An F atom (bonded to Si; F-Si 1.66 Å) of intact adsorbed SiF4 on amorphous InGaZnO4 with 6.9 OH per nm² (coverage 0.86 per nm²) was studied in r²SCAN ΔSCF on r²SCAN+rVV10 geometries (remark: its lab check passed, but had no case like this; one small patch, and a learned potential made the glass; the surface is metastable, as it has a lower form; a bond of the surface opens), where its F 1s core-level binding energy (CLBE, from the surface's pre-adsorption vacuum level, aligned to one measured peak) equals 691.53 eV.